At the LDA (VWN) level, R8 elemental tin in R-3 (remark: doubtful: it includes the strain energy of another functional's geometry) shows a relative energy (diamond lattice taken as zero) of 45.07 meV atom⁻¹.